DFT results

When HgCd2Te3 (#9) is calculated with HSE, the theoretical minimum vertical gap between the valence and conduction bands is 1.01 eV. We ran HSE on Mg2HgZnSe4 (#121) and found that its theoretical minimum vertical gap between the valence and conduction bands is 2.09 eV, its crystallographic density D_x is 5.00 g/cm3 and its energy relative to competing phases is 11 meV per atom.